First-principles data

We ran r²SCAN+rVV10 on Fe on the In site (Fe_In) in InP (indium phosphide) and found that its nearest-neighbour Fe–P distance, charge state 0 is 2.34 Å, its off-centre displacement of the Fe atom at charge 0 is 0.04 Å, its nearest-neighbour Fe–P distance, charge state -1 is 2.38 Å and its off-centre displacement of the Fe atom at charge -1 is 0.05 Å.